HSE06-D3(BJ)//r2SCAN+rVV10 predicts that the reaction Zr(dmae)* + 3 F* → Zr vacancy + ZrF3(dmae)(g) (dmae = 2-dimethylaminoethoxide) at a top Zr atom (originally bonded to 6 F) on β-ZrF₄ (100) surface (1.54 nm² cell) (remark: not checked against measurements) has a ΔE_des of the etch product of 3.92 eV. r2SCAN+rVV10 gives the reaction Ir(HCOO)2* → Ir(HCOO)2(g) at the added Ir atom (originally bonded to 3 Ir) on Ir(111) with one atom added on the surface (1.59 nm² cell) (remark: not checked against measurements) a ΔE_des of the etch product of 4.87 eV. RPBE//r2SCAN+rVV10 gives the reaction La(CO)2* + 3 Cl* → La vacancy + LaCl3(CO)2(g) at a top La atom (originally bonded to 8 Cl) on LaCl₃(101̄0) facet (1.96 nm² cell) (remark: not checked against measurements; a state may be metastable) a ΔE_des of the etch product of 1.51 eV. HSE06-D3(BJ)//r2SCAN+rVV10 predicts that the reaction Sn(TMEDA)* + 4 F* → Sn vacancy + SnF4(TMEDA)(g) (TMEDA = tetramethylethylenediamine) at a top Sn atom (originally bonded to 6 F) on SnF₄(001) facet (1.65 nm² cell) (remark: not checked against measurements) has a ΔE_des of the etch product of 3.28 eV. HSE06-D3(BJ)//r2SCAN+rVV10 gives the reaction Zn(tfac)* + F* → Zn vacancy + ZnF(tfac)(g) (tfac = trifluoroacetylacetonate) at a top Zn atom (originally bonded to 4 F and 1 O) on fluorinated wurtzite ZnO(10-10), with 11.9 F per nm² (1.34 nm² cell) (remark: not checked against measurements; the surface is metastable, as it has a lower form) a ΔE_des of the etch product of 2.38 eV. RPBE//r2SCAN+rVV10 gives the reaction Cu(TMEDA)* + 2 Cl* → Cu vacancy + CuCl2(TMEDA)(g) (TMEDA = tetramethylethylenediamine) at a top Cu atom (originally bonded to 4 Cl) on CuCl₂(001) facet (1.67 nm² cell) (remark: not checked against measurements; a lower magnetic state may exist; a state may be metastable; its electronic state is in doubt) a ΔE_des of the etch product of -0.03 eV. ωB97M-V//r2SCAN+rVV10 gives the reaction Hf(hfac)2* + 2 F* → HfF2(hfac)2(g) at the added Hf atom (originally bonded to 6 F) on HfF₄(100) with one added HfF₄ unit (1.52 nm² cell) (remark: not checked against measurements) a ΔE_des of the etch product of 2.92 eV. HSE06-D3(BJ)//r2SCAN+rVV10 gives the reaction Al(C2H5)3* → Al vacancy + Al(C2H5)3(g) at a top Al atom (originally bonded to 3 F and 3 O) on fluorinated α-phase Al₂O₃(0001) with 10.2 F per square nanometre (in a rebuilt form of the surface, 1.37 nm² cell) (remark: not checked against measurements; a state may be metastable; the starting site has a lower form; the surface has many rebuilt forms, and lower ones may exist) a ΔE_des of the etch product of 3.54 eV. ωB97M-V//r2SCAN+rVV10 gives the reaction AlCl* + 2 F* → Al vacancy + AlF2Cl(g) at a top Al atom (originally bonded to 5 F) on α-AlF₃ (112̄0) (1.39 nm² cell) (remark: not checked against measurements) a ΔE_des of the etch product of 4.03 eV. RPBE//r2SCAN+rVV10 predicts that the reaction Zn* + 2 Cl* → Zn vacancy + ZnCl2(g) at a top Zn atom (originally bonded to 4 Cl) on ZnCl₂(100) (δ polymorph) (1.82 nm² cell) (remark: not checked against measurements) has a ΔE_des of the etch product of 1.17 eV. rev-vdW-DF2//r2SCAN+rVV10 gives the reaction Hf(NMe2)3* + Cl* → Hf vacancy + HfCl(NMe2)3(g) at a top Hf atom (originally bonded to 4 O and 3 Cl) on surface-chlorinated monoclinic HfO₂(1̄11) (Cl coverage: 9.2 atoms/nm²) (1.31 nm² cell) (remark: not checked against measurements; includes the strain of a crowded layer; may include a rearrangement of the surface) a ΔE_des of the etch product of 1.15 eV. RPBE//r2SCAN+rVV10 gives the reaction InCl3(CH3CN)* + 3 H* (on O) → In vacancy holding 3 H + InCl3(CH3CN)(g) at a top In atom (originally bonded to 5 O) on (111)-oriented bixbyite In₂O₃ with a clean surface (1.78 nm² cell) (remark: not checked against measurements; a state may be metastable; the last uptake includes an O atom's return to its site) a ΔE_des of the etch product of 0.82 eV. HSE06-D3(BJ)//r2SCAN+rVV10 gives the reaction Ni(CH3COO)* + Cl* → Ni vacancy + NiCl(CH3COO)(g) at a top Ni atom (originally bonded to 5 Cl) on NiCl₂(101̄4) facet (1.44 nm² cell) (remark: not checked against measurements) a ΔE_des of the etch product of 3.10 eV. r2SCAN+rVV10 predicts that the reaction Hf(CH3)2* + 2 F* → Hf vacancy + HfF2(CH3)2(g) at a top Hf atom (originally bonded to 6 F) on amorphous-state HfOF₂ (1.39 nm² cell) (remark: not checked against measurements; one site of one small amorphous model) has a ΔE_des of the etch product of 2.69 eV. HSE06-D3(BJ)//r2SCAN+rVV10 gives the reaction Zr(OCH3)* + 3 F* → Zr vacancy + ZrF3(OCH3)(g) at a top Zr atom (originally bonded to already come out onto the surface, 6.4 Å from its site, and has 6 F) on fluorinated monoclinic ZrO₂(1̄11) surface at a F coverage of 18.0 nm⁻² (in a rebuilt form of the surface, 1.33 nm² cell) (remark: not checked against measurements; includes a rearrangement of the surface; the surface has many rebuilt forms, and lower ones may exist; the surface is metastable, as it has a lower form) a ΔE_des of the etch product of 2.49 eV. ωB97M-V//r2SCAN+rVV10 predicts that the reaction Hf(Me2amd)* + 3 F* → HfF3(Me2amd)(g) (Me2amd = N,N'-dimethylacetamidinate) at the added Hf atom (originally bonded to 6 F) on HfF₄(100) with one added HfF₄ unit (1.52 nm² cell) (remark: not checked against measurements) has a ΔE_des of the etch product of 2.98 eV. rev-vdW-DF2//r2SCAN+rVV10 predicts that the reaction InCl2* + F* → In vacancy + InFCl2(g) at a top In atom (originally bonded to 6 F) on InF₃(011̄2) facet (1.17 nm² cell) (remark: not checked against measurements; a state may be metastable) has a ΔE_des of the etch product of 3.47 eV. rev-vdW-DF2//r2SCAN+rVV10 predicts that the reaction Co(Me2amd)* + Cl* → Co vacancy + CoCl(Me2amd)(g) (Me2amd = N,N'-dimethylacetamidinate) at a top Co atom (originally bonded to 5 Cl) on CoCl2(10-14) (1.49 nm² cell) (remark: not checked against measurements; another spin state is close in energy; its electronic state is in doubt) has a ΔE_des of the etch product of 2.08 eV. r2SCAN+rVV10 predicts that the reaction Sn(acac)4* + 4 H* (on O) → Sn vacancy holding 4 H + Sn(acac)4(g) at a top Sn atom (originally bonded to 5 O) on bare rutile SnO2(110) (1.29 nm² cell) (remark: not checked against measurements; a state may be metastable; crowded by its periodic images; sensitive to the slab's thickness) has a ΔE_des of the etch product of 4.12 eV. RPBE//r2SCAN+rVV10 predicts that the reaction Ga(OCH3)3* → Ga vacancy + Ga(OCH3)3(g) at a top Ga atom (originally bonded to 5 F) on GaF₃(011̄2), fivefold site (2.01 nm² cell) (remark: not checked against measurements; a state may be metastable) has a ΔE_des of the etch product of 1.39 eV. r2SCAN+rVV10 gives the reaction Mg(CF3COO)* + Cl* → Mg vacancy + MgCl(CF3COO)(g) at a top Mg atom (originally bonded to 5 Cl) on MgCl₂(101̄4) facet (1.56 nm² cell) (remark: not checked against measurements) a ΔE_des of the etch product of 3.38 eV. ωB97M-V//r2SCAN+rVV10 predicts that the reaction Ni(CH3)2* → Ni vacancy + Ni(CH3)2(g) at a top Ni atom (originally bonded to 5 F) on NiF₂(110) facet (1.20 nm² cell) (remark: not checked against measurements; another spin state is close in energy; includes a rearrangement of the surface) has a ΔE_des of the etch product of 2.80 eV. ωB97M-V//r2SCAN+rVV10 predicts that the reaction Sr(acnac)* + F* → Sr vacancy + SrF(acnac)(g) (acnac = 4-iminopent-2-en-2-olate) at a top Sr atom (originally bonded to 7 F) on SrF2(111) (1.29 nm² cell) (remark: not checked against measurements) has a ΔE_des of the etch product of 5.92 eV. ωB97M-V//r2SCAN+rVV10 gives the reaction Y(NH3)* + 3 F* → Y vacancy + YF3(NH3)(g) at a top Y atom (originally bonded to 8 F) on YF₃(010) facet (1.66 nm² cell) (remark: not checked against measurements) a ΔE_des of the etch product of 6.42 eV.